The O atom (of those within 4 Å) whose 1s level changes most at an O vacancy (charge 0) in InGaZnO4 (amorphous, quench rate = 3 K/ps) was studied in r²SCAN with a full core hole (remark: such values missed their lab check; a learned potential made the glass; some sites include a lasting rearrangement of the glass), where its avg. O K-edge XAS ΔE_onset (16 sites, ref. same atom without defect) equals -0.34 eV, its ΔE_onset (O K-edge XAS, same atom with defect minus without, min over 16 sites) equals -0.85 eV, its displacement of the oxygen K-edge absorption threshold energy from the same atom's defect-free value, maximum over 16 sites equals 0.20 eV, its 1σ dispersion of the change in onset position of the oxygen K absorption edge over 16 sites equals 0.29 eV, its E_onset(defect) − E_onset(defect-free) for the O K edge of the same atom, averaged over the 3 sites bound to 2 Ga and 2 Zn equals -0.19 eV and its shift of the onset of the O K-edge absorption (relative to the same atom without the defect, mean over the 5 sites where it's bonded to 1 In, 1 Ga and 1 Zn) equals -0.46 eV.